Calculated properties

crystal  space group  theory  remark  result
Cu<sub>3</sub>CoO<sub>6</sub>  Cmmm, No. 65  r2SCAN+U  -  absorption of a small sphere in water (400 to 700 nm) 20 μm²/μm³; absorption of a small sphere in water (700 to 1350 nm) 5.7 μm²/μm³
LaRh<sub>2</sub>Zn<sub>3</sub>  P6/mmm, No. 191  r2SCAN  -  field gradient Vzz (La) 24.8 ×10²¹ V/m²; field gradient's asymmetry (La) 0.00; quadrupole coupling size (La) 123 MHz; highest NQR line (La) 26.5 MHz; field gradient Vzz (Rh) 2.30 ×10²¹ V/m²; field gradient's asymmetry (Rh) 0.00
Eu<sub>3</sub>BiV<sub>4</sub>O<sub>16</sub>  C222, No. 21  r2SCAN shifted to the HSE06 gap  -  onset of direct absorption at 1 per μm 3.01 eV; calculated onset above band gap 0.02 eV; onset of direct absorption at 10 per μm 6.01 eV; direct absorption at 589 nm 0.00 per μm; efficiency of an ideal solar cell 0.5 μm thick by direct absorption 4.5 %
LaAu<sub>2</sub>Sn<sub>2</sub>  P2<sub>1</sub>/m, No. 11  r2SCAN  -  states at Fermi level with spin-orbit coupling 0.38 per eV per atom
BaSr2CaRh  P4/mmm  r2SCAN  -  site moments (Ba) 0.23 μB; site moments (Rh) 0.17 μB
HfNbCS  P-6m2, No. 187  r2SCAN  metallic, and in good metals electrons carry most of the heat  electronic thermal conductivity by Wiedemann Franz at 300 K 20 W/(m K); bulk over shear modulus 1.55; longitudinal sound speed 6.27 km/s; transverse sound speed 3.69 km/s; mean sound speed 4.09 km/s; Debye temperature 502 K; minimum lattice thermal conductivity 1.3 W/(m K)
V<sub>2</sub>CrIr<sub>9</sub>  P4/mmm, No. 123  r2SCAN  -  net magnetic moment 0.1 μB/atom
AgTi<sub>4</sub>S<sub>8</sub>  R-3m, No. 166  r2SCAN  -  shear modulus 16.4 GPa; Young's modulus 44.0 GPa; Poisson ratio 0.34; density 3.45 g/cm³; hydrostatic bulk modulus 37.9 GPa; universal anisotropy index 23
NbRu  Pmma, No. 51  r2SCAN  -  electrons per atom (filled shells, Nb 4d) 4.0; band centre from the Fermi level (filled shells, Nb 4d) -3.03 eV; electrons per atom (filled shells, Ru 4d) 7.2; band centre from the Fermi level (filled shells, Ru 4d) -3.03 eV
KSrTaS4  P21/m  r2SCAN+rVV10 shifted to the HSE06 gap  -  refractive index at long wavelengths 2.15; electronic permittivity 4.64; refractive index at 589 nm 2.26; birefringence at long wavelengths 0.067; birefringence at 589 nm 0.080; Abbe number 14
La<sub>2</sub>NiPt<sub>3</sub>P<sub>4</sub>  P-4m2, No. 115  r2SCAN  -  density 9.91 g/cm³
Ba(N<sub>3</sub>)<sub>2</sub>  P2<sub>1</sub>/m, No. 11  r2SCAN  -  electron density of states mass 1.8 m_e; effective density of conduction states at 300 K 6e+19 per cm³; distance to the next conduction band 0.25 eV; hole mass 5.3 m_e; hole density of states mass 6.0 m_e; effective density of valence states at 300 K 3.7e+20 per cm³
LuFe<sub>2</sub>Si<sub>2</sub>  I4/mmm, No. 139  r2SCAN  -  interband ε2 (0.5 eV) 41; interband ε2 (0.75 eV) 32; interband ε2 (1 eV) 27; interband ε2 (1.25 eV) 23; interband ε2 (1.5 eV) 20; interband ε2 (2 eV) 15
MnFeGaO<sub>4</sub>  Imma, No. 74  r2SCAN+U  -  bulk modulus 179 GPa
RbLiPtBr6  P312  r2SCAN+rVV10  -  calculated least direct gap 1.94 eV; calculated band gap with spin-orbit coupling 1.79 eV
Cu(VO)<sub>2</sub>(PO<sub>4</sub>)<sub>2</sub>  P2<sub>1</sub>/c, No. 14  r2SCAN+U  -  mean Bader charge (Cu) 1.32 e; mean Bader charge (V) 2.23 e; mean Bader charge (P) 3.90 e; mean Bader charge (O) -1.36 e
LaCu<sub>4</sub>Ga  Cmmm, No. 65  r2SCAN  -  bulk modulus 106 GPa
Y<sub>3</sub>InS<sub>6</sub>  Cmc2<sub>1</sub>, No. 36  r2SCAN  -  bulk over shear modulus 2.14; longitudinal sound speed 5.21 km/s; transverse sound speed 2.80 km/s; mean sound speed 3.12 km/s; Debye temperature 324 K; minimum lattice thermal conductivity 0.73 W/(m K)
C<sub>10</sub>H<sub>8</sub>N<sub>2</sub>O<sub>8</sub>  P2<sub>1</sub>/c, No. 14  r2SCAN+rVV10 shifted to the HSE06 gap  -  onset of direct absorption at 1 per μm 3.31 eV; calculated onset above band gap 0.31 eV; onset of direct absorption at 10 per μm 3.98 eV; direct absorption at 589 nm 0.00 per μm; efficiency of an ideal solar cell 0.5 μm thick by direct absorption 2.2 %
BaLa<sub>4</sub>Sb<sub>5</sub>  Immm, No. 71  r2SCAN+rVV10  -  states at the Fermi level 0.56 per eV per atom
LiYOSe  P4/nmm, No. 129  r2SCAN+SOC  -  valence spin splitting 0.00 meV; valence spin splitting coefficient α 0.00 eV Å; conduction spin splitting 0.00 meV; conduction spin splitting coefficient α 0.00 eV Å
Pd6PtAu  C2/m  r2SCAN  -  resistivity times mean free path along worst axis 10.1 ×10⁻¹⁶ Ω m²; spin polarisation of current 13 %
C6H12O2N2  P-1  r2SCAN+rVV10  -  field gradient Vzz (O) -13.4 ×10²¹ V/m²; field gradient's asymmetry (O) 0.51; quadrupole coupling size (O) 8.30 MHz; highest NQR line (O) 2.38 MHz; field gradient Vzz (N) -6.15 ×10²¹ V/m²; field gradient's asymmetry (N) 0.29
NaCoRhF6  P312  r2SCAN+U  -  site moments (Co) 2.65 μB
AgTe<sub>5</sub>  Cmcm, No. 63  r2SCAN+rVV10  -  permittivity at 633 nm (ε1) -26; permittivity at 633 nm (ε2) 19
TlEuOs<sub>2</sub>O<sub>8</sub>  C2/c, No. 15  r2SCAN  -  volume 13 Å³/atom
CaIn<sub>4</sub>SnSe<sub>8</sub>  R3m, No. 160  HSE06  -  calculated band gap 0.0 eV
C<sub>18</sub>H<sub>14</sub>ClF<sub>3</sub>O<sub>2</sub>  P2<sub>1</sub>, No. 4  r2SCAN+rVV10  -  hole mass (along b) 5.7 m_e; hole mass (at 25° from [101]) 34 m_e
CaAu<sub>2</sub>Ga<sub>2</sub>  I4/mmm, No. 139  r2SCAN  -  volume 20 Å³/atom
HfNiIr  Cmcm, No. 63  r2SCAN  -  quadrupole coupling size (Ni) 5.15 MHz; highest NQR line (Ni) 2.85 MHz
Zr<sub>4</sub>CoAu  P4/mcc, No. 124  r2SCAN  -  net magnetic moment 0.0 μB/atom
ThCr<sub>2</sub>B<sub>6</sub>  Immm, No. 71  r2SCAN  -  colour CIELAB (L*) 78; colour CIELAB (a*) 0.00; colour CIELAB (b*) 5; colour CIELAB (C*) 5